## intermetallic Ag5CuSn2 (space group Pmm2, No. 25), -0.75% strain applied along the [100] axis
GGA-PBEsol results
lattice constant a: 4.677 angstrom
lattice parameter b: 5.833 angstrom
c-axis lattice parameter: 5.116 angstrom
volumetric mass density: 9.997 g/cc
mean nearest-neighbour distance: 2.865 angstrom
d_min(Ag–first shell): 2.839 angstrom

## cadmium mercury telluride (CdHg5Te6) (space group Pm, No. 6)
GGA-PBE results
lattice constant a: 8.130 angstrom
lattice parameter b: 4.711 angstrom
c-axis lattice parameter: 11.51 angstrom
volumetric mass density: 7.087 g/cc
mean nearest-neighbour distance: 2.874 angstrom
angle β between the conventional lattice vectors a and c: 90.19 °

## intermetallic Pt2NiCu9 (space group P4/mmm, No. 123)
GGA-PBEsol results
lattice constant a: 3.636 angstrom
c-axis lattice parameter: 10.78 angstrom
volumetric mass density: 11.89 g/cc
mean nearest-neighbour distance: 2.528 angstrom
d_min(Pt–first shell): 2.571 angstrom
largest Pt–ligand distance in the first coordination shell: 2.594 angstrom

## BST50 (BaSrTi2O6) (space group P4/mmm, No. 123), -1.5% strain applied along the [001] axis
GGA-PBE results
lattice constant a: 3.998 angstrom
c-axis lattice parameter: 7.841 angstrom
volumetric mass density: 5.522 g/cc
mean nearest-neighbour distance: 2.136 angstrom
d_min(Ba–first shell): 2.827 angstrom
largest Ba–ligand distance in the first coordination shell: 2.841 angstrom

## Si6GeC5 (space group P31m), +2% biaxial strain in the (0001) plane
GGA-PBE results
lattice constant a: 5.709 angstrom
c-axis lattice parameter: 5.294 angstrom
volumetric mass density: 3.348 g/cc
mean nearest-neighbour distance: 1.969 angstrom
d_min(Ge–first shell): 2.297 angstrom
largest Ge–ligand distance in the first coordination shell: 2.304 angstrom

## MgMnGeO5 (space group C2/c)
PBE+U results
lattice constant a: 6.368 angstrom
lattice parameter b: 8.597 angstrom
c-axis lattice parameter: 7.051 angstrom
angle β between the conventional lattice vectors a and c: 114.5 °

## titanium nickel silicide (Ti3NiSi4) (space group Pm, No. 6)
GGA-PBEsol results
lattice constant a: 4.939 angstrom
lattice parameter b: 3.870 angstrom
c-axis lattice parameter: 5.906 angstrom
volumetric mass density: 4.751 g/cc
mean nearest-neighbour distance: 2.427 angstrom
angle β between the conventional lattice vectors a and c: 103.1 °

## magnesium zinc oxide (MgZnO2) (space group R-3m, No. 166), -2% strain applied along the [0001] axis
GGA-PBEsol results
lattice constant a: 3.018 angstrom
c-axis lattice parameter: 28.76 angstrom
volumetric mass density: 5.346 g/cc
mean nearest-neighbour distance: 2.106 angstrom
d_min(Mg–first shell): 2.093 angstrom
largest Mg–ligand distance in the first coordination shell: 2.110 angstrom

## InAlN2 (space group P3m1), -1.5% uniaxial strain along [0001]
GGA-PBEsol results
lattice constant a: 3.329 angstrom
c-axis lattice parameter: 10.69 angstrom
volumetric mass density: 5.498 g/cc
mean nearest-neighbour distance: 1.965 angstrom
d_min(Al–first shell): 1.864 angstrom
largest Al–ligand distance in the first coordination shell: 1.989 angstrom

## SnPbSeTe (space group P4/mmm, No. 123), (001) biaxial strain, ε = -1%
GGA-PBEsol results
lattice constant a: 4.360 angstrom
c-axis lattice parameter: 6.203 angstrom
volumetric mass density: 7.497 g/cc
mean nearest-neighbour distance: 3.083 angstrom
d_min(Sn–first shell): 3.083 angstrom
largest Sn–ligand distance in the first coordination shell: 3.102 angstrom

## intermetallic Au10SnBi (space group C2, No. 5), +1.6% strain applied along the [100] axis
GGA-PBE results
lattice constant a: 10.34 angstrom
lattice parameter b: 5.180 angstrom
c-axis lattice parameter: 9.165 angstrom
volumetric mass density: 16.36 g/cc
mean nearest-neighbour distance: 2.919 angstrom
d_min(Sn–first shell): 2.944 angstrom

## Cu8O3S (space group P-42m, No. 111), +2% strain applied along the [110] axis
GGA-PBEsol results
lattice constant a: 4.329 angstrom
c-axis lattice parameter: 8.974 angstrom
volumetric mass density: 5.816 g/cc
mean nearest-neighbour distance: 1.857 angstrom
d_min(Cu–first shell): 1.828 angstrom
largest Cu–ligand distance in the first coordination shell: 1.844 angstrom

## lithium copper oxide (LiCuO2) (space group P3m1, No. 156)
GGA-PBEsol results
lattice constant a: 2.958 angstrom
c-axis lattice parameter: 4.977 angstrom
volumetric mass density: 4.512 g/cc
mean nearest-neighbour distance: 1.927 angstrom
d_min(Cu–first shell): 1.939 angstrom
largest Cu–ligand distance in the first coordination shell: 2.053 angstrom

## Ti3C2Ge (space group P63/mmc, No. 194), -3% strain applied along the [1-100] axis
GGA-PBEsol results
lattice constant a: 3.003 angstrom
c-axis lattice parameter: 17.85 angstrom
volumetric mass density: 5.623 g/cc
mean nearest-neighbour distance: 2.174 angstrom
d_min(Ti–first shell): 2.046 angstrom
largest Ti–ligand distance in the first coordination shell: 2.177 angstrom
observed: unstrained Ti3C2Ge (P63/mmc): a = 3.07, c = 17.76 Å, density 5.55 g/cm³

## Co4GeSi3 (space group R3), -0.75% biaxial strain in the (0001) plane
GGA-PBE results
lattice constant a: 6.288 angstrom
c-axis lattice parameter: 7.865 angstrom
volumetric mass density: 7.262 g/cc
mean nearest-neighbour distance: 2.331 angstrom
d_min(Si–first shell): 2.317 angstrom
largest Si–ligand distance in the first coordination shell: 2.818 angstrom

## NbTiCN (space group Cm, No. 8)
r²SCAN results
lattice constant a: 13.50 angstrom
lattice parameter b: 3.083 angstrom
c-axis lattice parameter: 6.191 angstrom
volumetric mass density: 6.632 g/cc
mean nearest-neighbour distance: 2.152 angstrom
angle β between the conventional lattice vectors a and c: 103.5 °